{"compound": "reaction MoF6(g) + 7 SiHCl3(g) → MoSi2(s) + 7/2 SiCl4(g) + 3/2 SiF4(g) + 7 HCl(g)", "method": "ωB97M(2) with measured sublimation enthalpies and rev-vdW-DF2's formation energy of the solid", "remark": "the same calculation in ωB97M-V missed its lab check", "298 K reaction enthalpy [eV]": -4.27}
{"compound": "reaction Al(CH3CH(CH2)CH3)3(g) + Co(CH2CHCH2)(CO)3(g) → CoAl(s) + 3 CH3C(CH2)CH3(g) + 3/2 C2H2(g) + 3 CO(g) + 5/2 H2(g)", "method": "ωB97M(2) with measured sublimation enthalpies and rev-vdW-DF2's formation energy of the solid", "remark": "the same calculation in ωB97M-V missed its lab check", "298 K reaction enthalpy [eV]": 7.64}
{"compound": "reaction Pt(CH3)2(cod)(g) + 1/2 Si2H6(g) → PtSi(s) + 5 C2H2(g) + 11/2 H2(g)", "system": "cod: 1,5-cyclooctadiene", "method": "CCSD(T) with measured sublimation enthalpies and rev-vdW-DF2's formation energy of the solid", "298 K reaction enthalpy [eV]": 8.91}
{"compound": "the reaction TiCpCl3(g) + 7/2 SiH3N(CH3)2(g) → TiSi2(s) + 7/2 CH3NCH2(g) + 3/2 SiCl2(g) + 5/2 C2H4(g) + 9/2 H2(g)", "method": "CCSD(T) with measured sublimation enthalpies and rev-vdW-DF2's formation energy of the solid", "298 K reaction enthalpy [eV]": 7.00}
{"compound": "reaction Rh(acac)(cod)(g) + 63/4 O2(g) → Rh(s) + 11 CO2(g) + 2 CO(g) + 19/2 H2O(g)", "system": "acac: acetylacetonate, cod: 1,5-cyclooctadiene", "method": "ωB97M(2) with measured sublimation enthalpies", "remark": "the same calculation in ωB97M-V missed its lab check", "298 K reaction enthalpy [eV]": -66.61}
{"compound": "the reaction IrH(PF3)4(g) + 1/2 HCOOH(g) → Ir(s) + 4 PF3(g) + 1/2 HCHO(g) + 1/2 H2O(g)", "method": "ωB97M-V with measured sublimation enthalpies", "remark": "this method missed its lab check", "298 K reaction enthalpy [eV]": 2.52}
{"compound": "reaction MoCl5(g) + 5/2 H2(g) → Mo(s) + 5 HCl(g)", "method": "CCSD(T) with measured sublimation enthalpies", "298 K reaction enthalpy [eV]": -1.01}
{"compound": "the reaction Ru(cod)(CO)3(g) + 22 O3(g) → Ru(s) + 8 CO2(g) + 3 CO(g) + 22 O2(g) + 6 H2O(g)", "system": "cod: 1,5-cyclooctadiene", "method": "ωB97M(2) with measured sublimation enthalpies", "remark": "the same calculation in ωB97M-V missed its lab check", "298 K reaction enthalpy [eV]": -86.63}
{"compound": "reaction Ru(tmm)(CO)3(g) + 4 SiH2I2(g) → RuSi(s) + SiI4(g) + 2 C2H4(g) + 2 SiI2(g) + 3 CO(g) + 3 H2(g)", "system": "tmm: trimethylenemethane", "method": "ωB97M(2) with measured sublimation enthalpies and rev-vdW-DF2's formation energy of the solid", "remark": "the same calculation in ωB97M-V missed its lab check", "298 K reaction enthalpy [eV]": 3.68}
{"compound": "reaction Ni(EtCp)2(g) + 2 SiH4(g) → NiSi2(s) + 2 cyclo[C(CCH2)CHCHCHCH](g) + 7 H2(g)", "method": "ωB97M-V with measured sublimation enthalpies and rev-vdW-DF2's formation energy of the solid", "remark": "this method missed its lab check", "298 K reaction enthalpy [eV]": 3.83}
{"compound": "reaction 2 Rh(C2H4)2Cp(g) + 9 AlH3(N(CH3)3)(g) → Rh2Al9(s) + 2 CpH(g) + 9 N(CH3)3(g) + 4 C2H4(g) + 25/2 H2(g)", "method": "CCSD(T) with measured sublimation enthalpies and rev-vdW-DF2's formation energy of the solid", "298 K reaction enthalpy [eV]": -4.07}
{"compound": "reaction 2 Ni(CH2CHCH2)Cp(g) + SiH4(g) → Ni2Si(s) + 2 CpH(g) + 2 CH3CHCH2(g)", "method": "ωB97M(2) with measured sublimation enthalpies and rev-vdW-DF2's formation energy of the solid", "remark": "the same calculation in ωB97M-V missed its lab check", "298 K reaction enthalpy [eV]": -0.95}
{"compound": "the reaction W(CO)6(g) + 2 SiH4(g) → WSi2(s) + 6 CO(g) + 4 H2(g)", "method": "ωB97M-V with measured sublimation enthalpies and rev-vdW-DF2's formation energy of the solid", "remark": "this method missed its lab check", "298 K reaction enthalpy [eV]": 0.99}
{"compound": "reaction 3 Mo(C6H6)2(g) + SiH3N(CH3)2(g) → Mo3Si(s) + 6 C6H6(g) + CH3NCH2(g) + 2 H2(g)", "method": "CCSD(T) with measured sublimation enthalpies and rev-vdW-DF2's formation energy of the solid", "298 K reaction enthalpy [eV]": -5.08}
{"compound": "the reaction Co(iPr-dad)2(g) + Si2Cl6(g) → CoSi(s) + 4 CH3CHCH2(g) + SiCl2(g) + 4 HCN(g) + 4 HCl(g)", "system": "iPr-dad: 1,4-diisopropyl-1,4-diazabutadiene", "method": "ωB97M(2) with measured sublimation enthalpies and rev-vdW-DF2's formation energy of the solid", "remark": "the same calculation in ωB97M-V missed its lab check", "298 K reaction enthalpy [eV]": 9.77}
{"compound": "the reaction 3 RhCp(CO)2(g) + 8 SiH3Cl(g) → Rh3Si4(s) + 3 CpH(g) + 4 SiCl2(g) + 6 CO(g) + 21/2 H2(g)", "method": "CCSD(T) with measured sublimation enthalpies and rev-vdW-DF2's formation energy of the solid", "298 K reaction enthalpy [eV]": 2.07}
{"compound": "the reaction Ti(CH3)Cl3(g) + [AlCl3]2(g) + 7/2 H2(g) → TiAl(s) + Al(CH3)Cl2(g) + 7 HCl(g)", "method": "ωB97M(2) with measured sublimation enthalpies and rev-vdW-DF2's formation energy of the solid", "remark": "the same calculation in ωB97M-V missed its lab check", "298 K reaction enthalpy [eV]": 7.42}
{"compound": "the reaction Ni(iPr-dad)2(g) + SiH3N(CH3)2(g) → NiSi(s) + CH3NCH2(g) + 10/3 CH3CCH(g) + 2 CH3CN(g) + 2 HCN(g) + 22/3 H2(g)", "system": "iPr-dad: 1,4-diisopropyl-1,4-diazabutadiene", "method": "ωB97M-V with measured sublimation enthalpies and rev-vdW-DF2's formation energy of the solid", "remark": "this method missed its lab check", "298 K reaction enthalpy [eV]": 11.14}
{"compound": "reaction Ta((CH3)3CN)(N(CH3)2)3(g) + 3 Al(CH3)3(g) → Al3Ta(s) + CH3C(CH2)CH3(g) + 3 CH3NCH2(g) + 5/4 C2H4(g) + HCN(g) + 3/2 H2(g) + 11/2 CH4(g)", "method": "ωB97M(2) with measured sublimation enthalpies and rev-vdW-DF2's formation energy of the solid", "remark": "the same calculation in ωB97M-V missed its lab check", "298 K reaction enthalpy [eV]": 3.88}
{"compound": "reaction Ti(N(CH3)2)3Cp(g) + 3 AlH3(N(CH3)3)(g) → Al3Ti(s) + 3 N(CH3)3(g) + 3 CH3NCH2(g) + 3/2 C2H4(g) + 3/2 H2(g) + 2 CH4(g)", "method": "ωB97M(2) with measured sublimation enthalpies and rev-vdW-DF2's formation energy of the solid", "remark": "the same calculation in ωB97M-V missed its lab check", "298 K reaction enthalpy [eV]": 2.11}
{"compound": "reaction 1/2 [RhCl(CO)2]2(g) + 3/2 [Al(CH3)2Cl]2(g) + 2 H2(g) → RhAl(s) + 2 Al(CH3)Cl2(g) + 2 CO(g) + 4 CH4(g)", "method": "CCSD(T) with measured sublimation enthalpies and rev-vdW-DF2's formation energy of the solid", "298 K reaction enthalpy [eV]": -2.50}
{"compound": "reaction 12 Al(CH3)2Cl(g) + ScI3(g) → Al3Sc(s) + 6 Al(CH3)Cl2(g) + 3 AlI(g) + 18 CH3(g)", "method": "ωB97M(2) with measured sublimation enthalpies and rev-vdW-DF2's formation energy of the solid", "remark": "the same calculation in ωB97M-V missed its lab check", "298 K reaction enthalpy [eV]": 36.23}
{"compound": "reaction Cu(hfac)2(g) + 2 Al(CH3CH(CH2)CH3)3(g) → CuAl2(s) + 3/2 CF3CHCHC(CF3)O(g) + 6 CH3C(CH2)CH3(g) + HCHO(g) + 3/2 CO(g) + 3 HF(g)", "system": "hfac: hexafluoroacetylacetonate", "method": "ωB97M(2) with measured sublimation enthalpies and rev-vdW-DF2's formation energy of the solid", "remark": "the same calculation in ωB97M-V missed its lab check", "298 K reaction enthalpy [eV]": 3.15}
{"compound": "reaction 3 Ir(Me-amd)(CO)2(g) + 5/3 Si3H8(g) → Ir3Si5(s) + 3 CH3CHNCH3(g) + 3 HCN(g) + 6 CO(g) + 49/6 H2(g)", "system": "Me-amd: N,N'-dimethylacetamidinate", "method": "ωB97M(2) with measured sublimation enthalpies and rev-vdW-DF2's formation energy of the solid", "remark": "the same calculation in ωB97M-V missed its lab check", "298 K reaction enthalpy [eV]": 1.78}